Computed values

Task: estimate the HSE06 result for Y substituting for Sr in SrHfO3 [Pnma] (1 in 8) (remark: doubtful: it includes the strain energy of another functional's geometry).
Answer: substitution energy 1.63 eV

Task: estimate the HSE06 result for Sn substituting for Mg in rock-salt MgSe [Fm-3m] (1 in 27).
Answer: substitution energy 2.52 eV

Task: estimate the PET-OMat-S+D3(BJ) (machine-learned potential) result for substitutional Na on the In site in monoclinic InNbO4 (1 in 4).
Answer: substitution energy 3.76 eV

Q: What does SevenNet-l3i5 (machine-learned potential) give for substitutional Si on the Bi site in tetragonal Sc4BBi2 [I4/mmm] (1 in 10)?
A: The substitution energy is 0.60 eV.

Q: What does PET-MAD-S 1.6 (machine-learned potential) give for substitutional Au on the B site in wurtzite BP [P63mc] (1 in 36)?
A: The substitution energy is 4.37 eV.

Task: estimate the PBEsol result for substitutional Cd on the Nb site in D022 NbPd3 (1 in 9).
Answer: substitution energy 0.64 eV

Q: What does PBEsol give for Ga substituting for Sn in Pt2SnSi2 [P63/mmc] (1 in 8)?
A: The substitution energy is -0.16 eV.

Task: estimate the HSE06 result for Mn substituting for Ru in MgRu2Ge2 [I4/mmm] (1 in 10) (remark: doubtful: it includes the strain energy of another functional's geometry).
Answer: substitution energy 1.01 eV

Task: estimate the HSE06 result for substitutional As on the S site (site 5 of 5) in trigonal ordered Mg0.125Zn0.875S0.625Se0.375 [P3m1] (1 in 15) (remark: doubtful: it includes the strain energy of another functional's geometry).
Answer: substitution energy 2.89 eV

Q: What does MACE-MPA-0 (machine-learned potential) give for Br substituting for Te (7-fold site) in KNaPtTe2 [Cmc21] (1 in 12)?
A: The substitution energy is -0.22 eV.

Task: estimate the PBEsol result for substitutional Ta on the Y site in hexagonal Y2Pt3Cu [P63/mmc] (1 in 12).
Answer: substitution energy 2.63 eV

Q: What does OFR2 give for substitutional Cr on the Al site in L12 Pt3Al (1 in 8) (remark: doubtful: it includes the strain energy of another functional's geometry)?
A: The substitution energy is 1.88 eV.

Task: estimate the r2SCAN result for substitutional In on the Cu site in η-Ti4Cu2O (1 in 8).
Answer: substitution energy 0.87 eV

Task: estimate the vdW-DF3-opt2 result for substitutional As on the N site in cubic MgZr3N [Pm-3m] (1 in 8).
Answer: substitution energy 4.67 eV

Task: estimate the PET-MAD-S 1.6 (machine-learned potential) result for substitutional Ga on the Si site (site 4 of 8) in monoclinic ordered Hf0.375Ti0.625Si [Pm] (1 in 16).
Answer: substitution energy 0.51 eV

Q: What does vdW-DF2 give for substitutional As on the O site (site 2 of 2) in orthorhombic Mn3B2O6 [Pnnm] (1 in 24) (remark: not the ground state; doubtful: it includes the strain energy of another functional's geometry)?
A: The substitution energy is 5.86 eV.